Simulation summary

Formula & Theory & Remark & Activation barrier from the separately adsorbed reactants [eV] \\
\hline
the reaction CH3NC(CH3)NCH* + O* → CH3NC(CH3)NC* + OH* on Ru(10-15) & rev-vdW-DF2 & this method missed its lab check & 1.33 \\